Calculated properties

We ran r2SCAN+SOC on hexagonal MoSeS (#187) and found that its valence-band spin splitting is 0.00 meV and its spin splitting Δ_CB is 3 meV.
We ran r2SCAN+SOC on monoclinic C₆H₁₂ClNO₂ (#4) and found that its valence-band spin splitting is 5 meV and its spin splitting Δ_CB is 0.00 meV.
We ran r2SCAN+SOC on monoclinic YSb₃Te₆ (#11) and found that its valence-band spin splitting is 0.00 meV, its α (VB spin splitting) is 0.00 eV Å, its spin splitting Δ_CB is 0.00 meV and its spin-splitting parameter α of the conduction band is 0.00 eV Å.
When trigonal MgBe₂As₂ (#164) is calculated with r2SCAN+SOC, the valence-band spin splitting is 0.00 meV, the α (VB spin splitting) is 0.00 eV Å, the spin splitting Δ_CB is 0.00 meV and the spin-splitting parameter α of the conduction band is 0.00 eV Å.
We ran r2SCAN+SOC on hexagonal La2O2S (P-3m1) and found that its valence-band spin splitting is 0.00 meV, its α (VB spin splitting) is 0.00 eV Å, its spin splitting Δ_CB is 0.00 meV and its spin-splitting parameter α of the conduction band is 0.00 eV Å.
We ran r2SCAN+SOC on orthorhombic K₃NbTe₂S₂ (#42) and found that its valence-band spin splitting is 6 meV, its α (VB spin splitting) is 0.06 eV Å, its spin splitting Δ_CB is 0.00 meV and its spin-splitting parameter α of the conduction band is 0.11 eV Å.
We ran r2SCAN+SOC on monoclinic MgGa₂Cl₈ (#15) and found that its valence-band spin splitting is 0.00 meV, its α (VB spin splitting) is 0.00 eV Å, its spin splitting Δ_CB is 0.00 meV and its spin-splitting parameter α of the conduction band is 0.00 eV Å.
We ran r2SCAN+SOC on triclinic C₁₀H₁₄N₂O₅ (#1) and found that its valence-band spin splitting is 0.00 meV and its spin splitting Δ_CB is 0.00 meV.
When RbMgInP2 (C2/m) is calculated with r2SCAN+SOC, the valence-band spin splitting is 0.00 meV, the α (VB spin splitting) is 0.00 eV Å, the spin splitting Δ_CB is 0.00 meV and the spin-splitting parameter α of the conduction band is 0.00 eV Å.
When Bi14MoO24 (I4/m) is calculated with r2SCAN+SOC, the valence-band spin splitting is 0.00 meV, the α (VB spin splitting) is 0.00 eV Å, the spin splitting Δ_CB is 0.00 meV and the spin-splitting parameter α of the conduction band is 0.00 eV Å.
We ran r2SCAN+SOC on triclinic C₁₂H₂₁CuN₂Si (#2) and found that its valence-band spin splitting is 0.00 meV, its α (VB spin splitting) is 0.00 eV Å, its spin splitting Δ_CB is 0.00 meV and its spin-splitting parameter α of the conduction band is 0.00 eV Å.
We ran r2SCAN+SOC on monoclinic AgHgPS₄ (#7) and found that its valence-band spin splitting is 7 meV, its α (VB spin splitting) is 0.17 eV Å and its spin splitting Δ_CB is 0.00 meV.